Calculated properties

Q: What does PBEsol ΔSCF on r²SCAN geometries give for C on Ge's site next to In on Ge's site in diamond-cubic Ge (Fd-3m) (at the measured lattice, charge -1, atom: Ge with 1 C at 2.05 Å and 3 Ge at 2.48 to 2.51 Å, 2.1 Å from the defect) (remark: such values missed their lab check; one k-point can split like atoms by about 0.3 eV)?
A: The ΔBE(Ge 2p) vs. defect-free bulk is 0.09 eV.